Computed values

[HISS] P_Si–H complex near the interface between SiO2 and the polar faces of 4H-SiC, 5.8 Å into the 4H-SiC from its (0001) silicon-face interface with SiO2 (interface 1) (remark: one site in one model; shallow levels aren't counted; the passivant doesn't stay bonded at the defect): trap charge state in equilibrium with EF at Ev of 4H-SiC = 2 e, defect charge state with the Fermi level at the conduction band edge of 4H-SiC = 0.00 e